{"formula": "L21 ScPd2In", "xc": "PBEsol", "mean atomic volume [A^3/atom]": 17.1}
{"formula": "MgCaO2", "sg": "R-3m, no. 166", "xc": "PBEsol", "ρ_calc [g/cm^3]": 3.500, "average nearest-neighbor distance [Å]": 2.219, "a-axis lattice constant [Å]": 3.184, "c lattice constant [Å]": 15.62, "average distance from the Ca site to its 6 nearest neighbors [Å]": 2.327}